CuCdVO4 (space group No. 63) | AMSET without the carriers' screening of phonons (r²SCAN's bands fitted to HSE06's, with spin-orbit coupling) | relative contribution of polar optical phonons to electron scattering in the pure crystal at room temperature 94 % | n-type power factor anisotropy at room temperature (AMSET, best-axis peak over worst-axis value at the same doping) 5.4 | AMSET power factor at room temperature and optimal electron doping along the most favourable axis 4.3 μW/(cm K²) | electron conductivity σn at room temperature (10¹⁹ electrons/cm³, AMSET) 1 S/cm | electron mobility at n = 10¹⁹ cm⁻³ and 300 K (AMSET) 1 cm²/Vs